Simulation summary

DFT-r2SCAN predicts that CuO (P42/mmc, no. 131) (lattice fixed to that of AgO) has a nearest-neighbor distance averaged over all atoms of 2.131 Å and a mean bond length between the Cu site and its 4 nearest neighbours of 2.131 Å. DFT-r2SCAN predicts that ordered Sn0.25Ge0.125Si0.625 (P-42m, no. 111) (under uniaxial strain of +4.5% in the [110] direction, other dimensions fixed) has a nearest-neighbor distance averaged over all atoms of 2.474 Å, a shortest Sn–neighbor distance in the first coordination shell of 2.584 Å and a distance from Sn to its farthest first-shell neighbor of 2.614 Å. DFT-r2SCAN predicts that Hg4ZnS4Se (R3m) (on the lattice of Cd4ZnS4Se) has a nearest-neighbor distance averaged over all atoms of 2.484 Å and a mean bond length between the Hg site and its 4 nearest neighbours of 2.549 Å. r²SCAN+D3(BJ) gives rhombohedral Bi2Se3 (R-3m, no. 166) (under uniaxial strain of +2.4% in the [11-20] direction, other dimensions fixed) a nearest-neighbor distance averaged over all atoms of 2.896 Å, a shortest Bi–neighbor distance in the first coordination shell of 2.850 Å and a distance from Bi to its farthest first-shell neighbor of 3.094 Å. DFT-PBEsol gives AuCd (Pnma) (on the lattice of AuGa) a nearest-neighbor distance averaged over all atoms of 2.669 Å and a mean bond length between the Cd site and its 8 nearest neighbours of 2.731 Å. DFT-r2SCAN predicts that Ba2OTe (P4/nmm) (on the lattice of Sr2OTe) has a nearest-neighbor distance averaged over all atoms of 2.686 Å and a Ba-site bond distance averaged over the first neighbor shell of 2.532 Å. r²SCAN+D3(BJ) gives Bi2GaInS2 (Cm, no. 8) ([001]–[010] shear strain: +2.25%) a nearest-neighbor distance averaged over all atoms of 2.541 Å, a shortest Ga–neighbor distance in the first coordination shell of 2.365 Å and a distance from Ga to its farthest first-shell neighbor of 2.694 Å. DFT-r2SCAN gives Hf3S (R-3c) (on the lattice of Ti3S) a nearest-neighbor distance averaged over all atoms of 2.306 Å and a mean bond length between the Hf site and its 2 nearest neighbours of 2.306 Å.